1. Ba₅Ga₂Al₃Sn (space group P6̄m2), substitutional Cu on the Ga site, site fraction 1/6: DFT (r2SCAN) lattice constant a 6.038 Å, lattice constant c 11.09 Å, mean distance from the doped site to its 3 nearest neighbours 2.451 Å, change in volume per atom 0.625 %
2. Mg2CuInS4 (space group I-42m), (100) surface, 11.2 Å film: PET-OMat-S (machine-learned potential) surface energy 1.0 J/m2
3. 1T-NbS₂, substitutional Bi on the S site, site fraction 1/18: HSE06+D3(BJ) (remark: doubtful: it includes the strain energy of another functional's geometry) substitution energy 1.9 eV
4. Sc5PdGa4 (space group P4/mmm): DFT (r2SCAN) formation energy -0.7 eV/atom
5. MgCdSSe (space group Cm), (010) facet, 6.3 Å thick: hybrid DFT (HSE06) computed band gap 3.3 eV
6. Cs₂AgCl₇ (space group I4/mmm), (010) facet, 11.3 Å thick: hybrid DFT (HSE06) mean distance to the nearest neighbour 2.576 Å, distance between the film's outermost nuclei 11.09 Å, shortest distance between two atoms 2.265 Å
7. TiNbO₄ (space group I4₁md), (110) facet, 7.1 Å thick: DFT (r2SCAN) mean distance to the nearest neighbour 1.896 Å, distance between the film's outermost nuclei 6.678 Å, shortest distance between two atoms 1.818 Å
8. RbLuO₂ (space group P6₃/mmc), (112̄0) facet, 8.5 Å thick: DFT (PBEsol) ionization potential 2.8 eV